At the phonons at Γ and the response to a field (r²SCAN+rVV10) level, orthorhombic BaZrTe₃ (Pnma) (temperature: 600, bands: hse06, carriers: electrons, doping: 19) shows a relative permittivity ε_r (static, AMSET input) of 90.9 and an effective POP energy of 18 meV. At the phonons at Γ and the response to a field (r²SCAN) level, rhombohedral Bi₆UO₁₂ (R3̄) (temperature: 900, bands: hse06, carriers: electrons, doping: 19) shows a relative permittivity ε_r (static, AMSET input) of 23.5 and an effective POP energy of 49 meV. According to phonons at Γ and the response to a field (r²SCAN+rVV10), triclinic Si₂TeS (P1) (temperature: 900, bands: hse06, carriers: holes, doping: 19) has a relative permittivity ε_r (static, AMSET input) of 10.2 and an effective POP energy of 15 meV. According to phonons at Γ and the response to a field (r²SCAN), cubic KBaYWO₆ (F4̄3m) (temperature: 900, bands: hse06, carriers: electrons, doping: 19) has a relative permittivity ε_r (static, AMSET input) of 34.8 and an effective POP energy of 68 meV. According to phonons at Γ and the response to a field (r²SCAN), monoclinic CdZn₃Sb₈ (C2) (temperature: 900, bands: hse06, carriers: electrons, doping: 19) has a relative permittivity ε_r (static, AMSET input) of 13.7 and an effective POP energy of 17 meV. According to phonons at Γ and the response to a field (r²SCAN), monoclinic palladium bromide (PdBr₂) (P2₁/c) has a relative permittivity ε_r (static, AMSET input) of 8.7 and an effective POP energy of 11 meV. At the phonons at Γ and the response to a field (r²SCAN) level, hexagonal BaAgSb (P6₃/mmc) (temperature: 900, bands: hse06, carriers: holes, doping: 19) shows a relative permittivity ε_r (static, AMSET input) of 20.2 and an effective POP energy of 15 meV. According to phonons at Γ and the response to a field (r²SCAN+U), cubic Ra₂CaWO₆ (Fm3̄m) (temperature: 900, bands: hse06, carriers: electrons, doping: 19) has a relative permittivity ε_r (static, AMSET input) of 24.1 and an effective POP energy of 57 meV. According to phonons at Γ and the response to a field (r²SCAN+rVV10), rhombohedral tin selenohypodiphosphate (Sn₂P₂Se₆) (R3̄) (temperature: 600, bands: hse06, carriers: holes, doping: 19) has a relative permittivity ε_r (static, AMSET input) of 26.3 and an effective POP energy of 17 meV. At the phonons at Γ and the response to a field (r²SCAN) level, rhombohedral thallium indium diselenide (TlInSe₂) (R3m) (temperature: 300, bands: hse06, carriers: electrons, doping: 19) shows a relative permittivity ε_r (static, AMSET input) of 36.4 and an effective POP energy of 19 meV. According to phonons at Γ and the response to a field (r²SCAN), orthorhombic germanium monoxide (GeO) (P2₁2₁2₁) has a relative permittivity ε_r (static, AMSET input) of 13.5 and an effective POP energy of 65 meV. At the phonons at Γ and the response to a field (r²SCAN+rVV10) level, Mg3CdSb4 (P21) (temperature: 300, bands: hse06, carriers: electrons, doping: 19) shows a relative permittivity ε_r (static, AMSET input) of 20.2 and an effective POP energy of 18 meV.